DFT results

gaseous V(NtBu)H3, name: (tert-butylimido)trihydridovanadium
functional: ωB97X-D3(BJ)
Hirshfeld charge on the V atom: 0.41 e
Hirshfeld charge on the tert-butylimido ligand: -0.04 e
Hirshfeld charge on each lone H on the central V: -0.12 e